Compound  Symmetry  System  measured  Theory  Remark  Result
NiPS3  -  neutral P vacancy in a sheet, 30-atom cell, from the pure elements  -  DFT (r2SCAN)  doubtful  defect formation energy -0.7 eV
PdIn2  -  (010) film, about 7 Å thick ({100} on the underlying tetragonal axes), with Ga for the outermost In  -  DFT (PBEsol)  -  average nearest-neighbor distance ⟨dNN⟩ 2.668 Å; geometric thickness (center to center of the outermost atoms) 4.895 Å; nearest-neighbour distance from a substitution site to the rest of the slab 2.805 Å
PtPdGeSi  No. 31  (100) face, 3.6 Å thick film  -  DFT (r2SCAN)  -  surface energy per unit area 1.1 J/m^2
wurtzite cadmium monosulfide  No. 186  (11-20) face, 10.3 Å thick film  CdS (P63mc): electron affinity 4.5 eV  PBE+D3(BJ)  -  electron affinity (EA) 4.3 eV
hexagonal ReB2  P63/mmc  P substituting for B, 1 in 16  -  TPSS  -  DOS within ~0.4 eV of EF 0.171 states/eV per atom
Co  Fm-3m  (001) surface, 5.2 Å film  -  vdW-DF-cx  -  total magnetic moment per atom 1.7 Bohr magnetons per atom
Hg2AlIn3Se8  C2  -  -  PET-OMAD-S (machine-learned potential)  -  bulk modulus K 30 GPa
Sr2MgH6  No. 164  (10-10) face, 18.7 Å thick film  -  DFT (PBEsol)  -  electron affinity (EA) 1.2 eV
Sc6Al3GaN10  No. 38  -  -  PET-OMAD-S (machine-learned potential)  -  V/N 10 Å^3/atom
BC8 carbon  -  B at a substitutional site (BC), 1-in-32 replacement  -  vdW-DF-C09  doubtful: it includes the strain energy of another functional's geometry  substitutional energy 1.3 eV
Al2AsSb  No. 156  -  -  DFT (PBEsol)  doubtful: the gap is so narrow that the bands may be inverted  CBM effective mass 0.10 mₑ
Sr2ScVO6  No. 87  -  -  LDA+U  doubtful  reciprocal of the direction-averaged inverse hole effective mass 1.704 mₑ
HfSn2S6  -  sheet  -  DFT (PBE)  -  reciprocal of the direction-averaged inverse hole effective mass 0.418 mₑ
Bi2Sb2STe5  No. 8  Sn on the Sb site (SnSb) (site 1 of 2), 1-in-6 replacement  -  r2SCAN+D3(BJ)  doubtful: the moment doesn't fit the electron count, so bands are partly filled on this k-mesh  total spin moment per cell 0.556 μB; highest spin moment of any atom 0.064 μB
CdIn3  No. 194  -  -  DFT (PBE)  -  a-axis lattice constant 6.702 Å; c lattice constant 5.415 Å; mass density 7.203 g/cm³; average nearest-neighbor distance ⟨dNN⟩ 3.320 Å; minimum nearest-neighbour distance 3.320 Å
HfZrN2  No. 141  (001) face, 4.5 Å thick film  -  PET-OMAD-S (machine-learned potential)  -  surface energy per unit area 1.5 J/m^2
tetragonal strontium disilicide  -  (110) face, 4.7 Å thick film  -  DFT (r2SCAN)  -  work function 2.9 eV
ZrSiC2  Pmc21  neutral C vacancy (4-fold site), 32-atom cell, from the pure elements  -  DFT (PBE)  -  defect formation energy 1.0 eV
PbSiAs2  No. 160  (0001) biaxial strain ε∥ = -1.5%, ordered-cell indexing  -  PBE+D3(BJ)  -  a-axis lattice constant 3.820 Å; c lattice constant 26.12 Å
silicon(IV) oxide  No. 46  neutral Si vacancy defect (VSi), 36 atoms per supercell  -  DFT (PBE)  doubtful  highest spin moment of any atom 0.753 μB
Sn4As3  No. 166  -  -  PBE+D3(BJ)  doubtful: it includes the strain energy of another functional's geometry  formation energy -0.1 eV/atom
TiSnSe4  No. 12  sheet, N = 2 layers  -  PBE+D3(BJ)  -  cleavage energy Ecl 0.4 J/m^2
MgZnO2  No. 156  neutral Zn vacancy defect (VZn), 36 atoms per supercell  Mg0.5Zn0.5O (alloy): band gap 4.5 eV (film)  DFT (PBEsol)  -  calculated largest energy gap near the Fermi level 1.961 eV; calculated energy gap between occupied and unoccupied states 0.000 eV
In3AlB2N6  No. 157  -  -  HSE06@PBE  -  calculated bandgap energy 1.8 eV